Calculated properties

[DFT (r2SCAN)] sapphire (alumina), molybdenum incorporated on the aluminum sublattice, charge +3, atom: O with 1 Mo at 1.83 Å and 3 Al at 1.94 to 2.15 Å, 1.8 Å from the defect: ground-state partial charge on oxygen from Bader analysis = -1.27 e, Δq_Bader(O) relative to the pristine bulk = 0.40 e
[r²SCAN on r²SCAN+rVV10 geometries] (0001)-oriented wurtzite-phase ZnO, surface-hydroxylated to 5.6 bridging OH groups/nm², O atom (bonded to Mo, and to Zn of the surface) of intact adsorbed MoO2Cl2, coverage = 0.92/nm2 (remark: the slab has an unscreened polarization field; partly dissociated, with a bond stretched by over 18%; a bond of the surface opens): Bader effective charge of oxygen in the ground state = -0.97 e, QTAIM charge of O in the presence of the core hole, including the hole's charge = -0.65 e, change in adsorbate Bader electron population from the ground state to the core-hole state (overestimates electron transfer) = 0.34
[DFT (r2SCAN)] hafnon (hafnium silicate), silicon vacancy adjacent to a hydrogen interstitial, charge state -3: Bader charge on a single O atom at 1.3 Å from the defect centre = -1.33 e, Bader charge on a single O atom at 1.8 Å from the defect centre = -1.20 e, Bader charge on a single O atom at 1.9 Å from the defect centre = -1.20 e, Bader charge on a single O atom at 2.0 Å from the defect centre = -1.18 e, Bader charge on a single Hf atom at 2.7 Å from the defect centre = 2.71 e, Bader charge on a single Hf atom at 2.9 Å from the defect centre = 2.69 e
[r²SCAN on r²SCAN+rVV10 geometries] HfO2(-111) (monoclinic, hydroxylated, 2.3 terminal OH nm⁻² + 2.3 bridging OH nm⁻²), surface O atom (bonded to Hf, and to Hf of the adsorbate; accepting an H bond from O; level with the adsorbate-free surface's top heavy atom) beside the adsorbed product of the step O-Hf(NMe2)3* + H2O → O-Hf(NMe2)2(OH)* + HNMe2 (earlier: Hf(NMe2)4 binds at O-H and loses NMe2 as HNMe2), coverage = 0.76/nm2 (remark: the product may have lower forms): Bader effective charge of oxygen in the ground state = -1.25 e, QTAIM charge of O in the presence of the core hole, including the hole's charge = -0.75 e
[r²SCAN on r²SCAN+rVV10 geometries] p(2×2)-O/Ir(111) (0.25 ML, fcc hollow), O atom (in C6H15O3Si; bonded to C and Si, and to Ir of the surface) of reacted Si(OEt)4 (split into C6H15O3Si (on Ir and O) and C2H5O (on Ir)), coverage = 0.98/nm2 (remark: other products may be lower): Bader effective charge of oxygen in the ground state = -1.30 e, QTAIM charge of O in the presence of the core hole, including the hole's charge = -0.80 e, change in adsorbate Bader electron population from the ground state to the core-hole state (overestimates electron transfer) = 0.48
[DFT (r2SCAN)] alpha-quartz SiO2 (P3221), interstitial Pt, charge +2: O Bader charge (mean of 2 atoms, 2.0 Å from defect centre) = -1.45 e, Bader charge on a single O atom at 2.1 Å from the defect centre = -1.45 e, Bader charge on a single O atom at 2.2 Å from the defect centre = -1.49 e, Si Bader charge (mean of 2 atoms, 2.7 Å from defect centre) = 3.22 e, O Bader charge (mean of 2 atoms, 2.8 Å from defect centre) = -1.61 e, Si Bader charge (mean of 2 atoms, 3.0 Å from defect centre) = 3.23 e
[DFT (r2SCAN)] rutile GeO2 (P42/mnm), Ga on Ge's site next to a vacancy of O, charge +1: Bader charge on a single O atom at 1.8 Å from the defect centre = -1.27 e, O Bader charge (mean of 2 atoms, 2.1 Å from defect centre) = -1.28 e, Bader charge on a single O atom at 2.2 Å from the defect centre = -1.29 e, Bader charge on a single Ge atom at 2.5 Å from the defect centre = 2.50 e, O Bader charge (mean of 5 atoms, 2.9 Å from defect centre) = -1.28 e, Bader charge on a single Ge atom at 2.9 Å from the defect centre = 2.50 e
[DFT (r2SCAN)] Si2N2O (Cmc21), Al on Si's site next to interstitial H, charge 0: Bader charge on a single O atom at 3.5 Å from the defect centre = -1.63 e, Bader charge on a single N atom at 3.6 Å from the defect centre = -2.31 e, Bader charge on a single Si atom at 3.7 Å from the defect centre = 3.13 e, Bader charge on a single Si atom at 4.1 Å from the defect centre = 3.13 e
[r²SCAN on r²SCAN+rVV10 geometries] pristine tungsten (110) substrate, O atom (in C6H15O3Si; bonded to C and Si) of reacted Si(OEt)4 (split into C6H15O3Si (on W) and C2H5O (on W)), coverage = 0.88/nm2 (remark: other products may be lower): Bader effective charge of oxygen in the ground state = -1.38 e, QTAIM charge of O in the presence of the core hole, including the hole's charge = -0.81 e, change in adsorbate Bader electron population from the ground state to the core-hole state (overestimates electron transfer) = 0.66
[DFT (r2SCAN)] cuprite (cuprous oxide), copper vacancy adjacent to a hydrogen interstitial, charge 0, atom: O with 1 H at 1.04 Å and 3 Cu at 1.89 Å, 1.0 Å from the defect: ground-state partial charge on oxygen from Bader analysis = -1.22 e, Δq_Bader(O) relative to the pristine bulk = -0.12 e
[r²SCAN on r²SCAN+rVV10 geometries] Ru(0001) with one hcp-bound O atom per four top-layer Ru atoms (2×2 periodicity), O atom (bonded to N) of intact adsorbed N2O, coverage = 0.99/nm2 (remark: at best metastable, as a reacted form is lower): Bader effective charge of oxygen in the ground state = -0.29 e, QTAIM charge of O in the presence of the core hole, including the hole's charge = -0.30 e, change in adsorbate Bader electron population from the ground state to the core-hole state (overestimates electron transfer) = 0.75
[DFT (r2SCAN)] monoclinic gallium oxide, aluminum incorporated on the gallium sublattice adjacent to a gallium self-interstitial, charge +1, on the Ga site with 4 O at 1.84 to 1.87 Å, atom: O with 1 Al at 1.72 Å and 2 Ga at 1.85 to 1.92 Å, 1.7 Å from the defect: ground-state partial charge on oxygen from Bader analysis = -1.44 e, Δq_Bader(O) relative to the pristine bulk = -0.14 e